First-principles data

compound, symmetry, case, method, remark, engineering tensile strain at the peak stress [%]
WSi₂, I4/mmm, "C11b, tension ∥ [111], all other σ_ij = 0", GGA-PBEsol, not checked against measurements; in r2SCAN an instability sets in before the peak, 17.5
NbSi2, P6222, "C40 structure, in tension along [0001], other stresses relaxed", r²SCAN, not checked against measurements; in r2SCAN an instability sets in before the peak, 20
ZrO2, Pca21, "polar orthorhombic structure, axes b < c < a, in tension along [001], other stresses relaxed", GGA-PBEsol, not checked against measurements; the functionals may not fail in the same way, 8.3
ZrAl3, I4/mmm, "D023 structure, in tension along [100], other stresses relaxed", GGA-PBEsol, not checked against measurements; in r2SCAN an instability sets in before the peak, 20
CdTe, F4̄3m, [210] tensile deformation with full transverse and shear relaxation, RPBE, not checked against measurements, 27.5
ZrN, Fm3̄m, [111] tensile deformation with full transverse and shear relaxation, RPBE, not checked against measurements; in r2SCAN an instability sets in before the peak, 42.5
ZnS, P6₃mc, "wurtzite, uniaxial tension along [21̄1̄0], all other stress components relaxed", RPBE, not checked against measurements, 22.5